triclinic LiC5H3O2N4·2H2O (P1)
functional: r²SCAN+rVV10
elastic constant C24: -0.6 GPa
elastic constant C25: -2.5 GPa
elastic constant C26: -26.9 GPa
elastic constant C34: -7.0 GPa
elastic constant C35: -19.3 GPa
elastic constant C36: -2.2 GPa

cubic ordered Zr0.5Ti0.5W2 (F-43m)
functional: r²SCAN
elastic constant C11: 328 GPa
elastic constant C12: 172 GPa
elastic constant C44: 106 GPa

tetragonal Sc5PdIn4 (P4/mmm)
functional: r²SCAN
elastic constant C11: 104 GPa
elastic constant C12: 61.0 GPa
elastic constant C13: 66.1 GPa
elastic constant C33: 99.6 GPa
elastic constant C44: 57.1 GPa
elastic constant C66: 48.5 GPa

double perovskite Sr2TbRuO6
functional: r²SCAN
elastic constant C44: 68.2 GPa
elastic constant C55: 59.9 GPa
elastic constant C66: 94.8 GPa
elastic constant C15: -3.0 GPa
elastic constant C25: 3.4 GPa
elastic constant C35: -2.7 GPa

monoclinic CaLa6Mg2 (C2/m)
functional: r²SCAN
elastic constant C46: -0.6 GPa

trigonal SrCaMg2In2 (P-3m1)
functional: r²SCAN
elastic constant C11: 89.4 GPa
elastic constant C12: 19.2 GPa
elastic constant C13: 13.0 GPa
elastic constant C33: 47.0 GPa
elastic constant C44: 20.3 GPa
elastic constant C14: 1.0 GPa

SrCaCr(PO4)2 (P-1)
functional: r²SCAN+U
elastic constant C11: 120 GPa
elastic constant C12: 55.7 GPa
elastic constant C13: 61.5 GPa
elastic constant C22: 138 GPa
elastic constant C23: 52.9 GPa
elastic constant C33: 141 GPa

Ba2Ag(BO3)2 (C2/m)
functional: r²SCAN
elastic constant C46: -3.2 GPa

orthorhombic Sr3Bi2O (Cmcm)
functional: r²SCAN+rVV10
elastic constant C11: 65.2 GPa
elastic constant C12: 26.4 GPa
elastic constant C13: 18.9 GPa
elastic constant C22: 88.1 GPa
elastic constant C23: 18.8 GPa
elastic constant C33: 71.0 GPa

tetragonal RhAg4Zn5 (P4/mmm)
functional: r²SCAN
elastic constant C11: 157 GPa
elastic constant C12: 95.7 GPa
elastic constant C13: 107 GPa
elastic constant C33: 124 GPa
elastic constant C44: 68.7 GPa
elastic constant C66: 60.3 GPa

tetragonal SrAu2InAl (I-4m2)
functional: r²SCAN
elastic constant C11: 93.4 GPa
elastic constant C12: 54.4 GPa
elastic constant C13: 66.9 GPa
elastic constant C33: 107 GPa
elastic constant C44: 29.5 GPa
elastic constant C66: 21.6 GPa

monoclinic Sr2HoMoO6 (P21/c)
functional: r²SCAN+U
elastic constant C44: 74.0 GPa
elastic constant C55: 67.0 GPa
elastic constant C66: 92.0 GPa
elastic constant C15: -6.9 GPa
elastic constant C25: 4.0 GPa
elastic constant C35: -2.7 GPa

monoclinic Y4PS2 (C2/m)
functional: r²SCAN
elastic constant C46: 0.4 GPa

monoclinic ScWN3 (P21/m)
functional: r²SCAN
elastic constant C11: 203 GPa
elastic constant C12: 91.0 GPa
elastic constant C13: 88.5 GPa
elastic constant C22: 264 GPa
elastic constant C23: 125 GPa
elastic constant C33: 221 GPa

Ca2ScHfP4 (P2/m)
functional: r²SCAN
elastic constant C11: 139 GPa
elastic constant C12: 43.3 GPa
elastic constant C13: 58.5 GPa
elastic constant C22: 140 GPa
elastic constant C23: 58.7 GPa
elastic constant C33: 130 GPa

tetragonal Mg2Pt9Zn (P4/mmm)
functional: r²SCAN
elastic constant C11: 286 GPa
elastic constant C12: 177 GPa
elastic constant C13: 178 GPa
elastic constant C33: 289 GPa
elastic constant C44: 110 GPa
elastic constant C66: 108 GPa